{"formula": "Rb2LiSbCl6", "sg": "Fm-3m", "xc": "r2SCAN+rVV10", "modulus of elasticity in shear [GPa]": 13.8, "E-modulus [GPa]": 35.3, "lateral contraction ratio ν": 0.28, "theoretical density [g/cm^3]": 3.13, "K [GPa]": 26.3, "universal anisotropy index A^U": 0.04}
{"formula": "YRu3Si7", "sg": "R-3c", "xc": "r2SCAN", "real part ε1 of the complex permittivity for 633 nm light": 14, "ε2 at 633 nm": 12}
{"formula": "Zn2RuSi", "sg": "P63/mmc", "xc": "r2SCAN", "Drude plasma frequency [eV]": 5.36, "r.m.s. Fermi speed [×10⁵ m/s]": 6.61, "bulk resistivity × electron mean free path [×10⁻¹⁶ Ω m²]": 13.2, "minimum plasma frequency [eV]": 3.52, "max. plasma freq. [eV]": 6.08, "resistivity–mean free path product along the best axis [×10⁻¹⁶ Ω m²]": 10.9}
{"formula": "RuV12Si3", "sg": "Pmmm", "xc": "r2SCAN", "absorption cross section per unit volume of a small sphere in water from 400 to 700 nm [μm²/μm³]": 11, "absorption cross section per unit volume of a small sphere in water from 700 to 1350 nm [μm²/μm³]": 3.0}
{"formula": "SnRuFeTi", "sg": "F-43m", "xc": "r2SCAN", "band-gap shift per unit pressure [meV/GPa]": 23.3, "calculated V(dE_g/dV) [eV]": -4.12, "calculated volume deformation potential of the minimum direct band gap [eV]": -1.76, "fractional change in magnetic moment per fractional change in volume": 8.34, "K [GPa]": 177}
{"formula": "V4Fe3Ru", "sg": "P4/mmm", "case": "99Ru Mössbauer spectrum", "xc": "r2SCAN", "δ(Ru) relative to metallic Ru [mm/s]": 0.35, "Ru quadrupole coupling constant [mm/s]": 0.06, "principal component of the electric field gradient at the ruthenium site [×10²¹ V/m²]": 0.78, "ηQ(Ru)": 0.00}
{"formula": "Sn2InS4", "sg": "Cmmm", "xc": "r2SCAN", "modulus of elasticity in shear [GPa]": 27.0, "E-modulus [GPa]": 69.2, "lateral contraction ratio ν": 0.28, "theoretical density [g/cm^3]": 4.71, "K [GPa]": 52.7, "universal anisotropy index A^U": 0.66}
{"formula": "Rh2NpSi2", "sg": "I4/mmm", "xc": "r2SCAN", "mean atoms-in-molecules (AIM) charge on Np [e]": 1.54, "mean atoms-in-molecules (AIM) charge on Rh [e]": -0.95, "mean atoms-in-molecules (AIM) charge on Si [e]": 0.18}
{"formula": "KTlS2H2", "sg": "I4/m", "xc": "r2SCAN shifted to the HSE06 gap", "calculated absorption edge offset above Eg [eV]": 0.23, "direct-transition absorption onset at α = 10 × 10⁴ cm⁻¹ [eV]": 3.72, "direct optical absorption coefficient α at λ = 589 nm [per μm]": 0.00, "photovoltaic efficiency limit of a 0.5 μm film from direct optical transitions [%]": 4.9}
{"formula": "SnCuLaTeSe2", "sg": "Cmcm", "xc": "r2SCAN+rVV10", "density-of-states mass of conduction electrons [m_0]": 1.7, "conduction band effective density of states Nc at room temperature [cm^-3]": 5.8e+19, "energy separation to the next conduction band [eV]": 0.00, "hole effective mass mh* [m_0]": 0.82, "effective hole mass for density of states calculations [m_0]": 1.9, "effective valence band density of states (300 K) [cm^-3]": 6.5e+19}
{"formula": "KSrB3H12", "sg": "Pna21", "xc": "r2SCAN", "energy offset between the first and second valence bands [eV]": 0.00}
{"formula": "FeCo3Ca6O12", "sg": "C2", "xc": "r2SCAN+U", "elastic stiffness C44 [GPa]": 66.5, "elastic stiffness C55 [GPa]": 108, "elastic stiffness C66 [GPa]": 70.0, "elastic stiffness C15 [GPa]": 37.0, "elastic stiffness C25 [GPa]": -13.0, "elastic stiffness C35 [GPa]": 8.3}